Simulation summary

compound & symmetry & case & method & remark & result \\
\hline
WAl5 intermetallic & C2/c, no. 15 & substitutional Hf impurity at the W site, 1 of 6 replaced & HSE06 & - & DOS within ~0.4 eV of EF 0.182 states/eV per atom \\
lead manganese bromide (PbMn2Br6) & C2/m, no. 12 & 2D sheet, thickness of 2 layers & HSE06+D3(BJ) & - & calculated VBM–CBM gap 3.93 eV \\
L12 PtNi3 & Pm-3m & Nb substituting for Pt, 1 in 8 & PBEsol & - & ΔE_sub -0.70 eV \\
IrAsTe & P2_1/c, no. 14 & neutral Ir vacancy, supercell size: 24 atoms & r2SCAN & - & average outward displacement of the defect's nearest neighbors 0.014 angstrom; largest displacement of a host atom 0.167 angstrom \\
MgSiO3 post-perovskite & - & substitutional Br impurity at the O site (site 2 of 2), 1 of 36 replaced & r2SCAN+D3(BJ)-ATM & - & ΔE_sub 11.14 eV \\
Heusler SnCuRh2 & - & - & r2SCAN & - & DOS within ~0.4 eV of EF 0.429 states/eV per atom \\
Rb2O & R-3m & neutral H interstitial, 24-atom cell, Rb-rich & r2SCAN & doubtful: it includes the strain energy of another functional's geometry & formation energy -1.18 eV \\
CuAl2-type NiTa2 & - & substitutional Pd impurity at the Ni site, 1 of 8 replaced & HSE06 & - & DOS within ~0.4 eV of EF 0.669 states/eV per atom \\